CoPd4Al5 (P4/mmm), (110) surface, 4.2 Å film by HSE06 => near-Fermi-level density of states (DOS, window half-width ≈ 0.2 eV) 0.254 states/eV per atom, near-EF spin polarization 3.28 %, largest atomic spin magnetic moment 1.788 μ_B
KHClI (Pm), Ba dopant on a K site (Ba_K), 1 in 8 by r²SCAN => M_tot per cell 1 μ_B, largest atomic spin magnetic moment 0.193 μ_B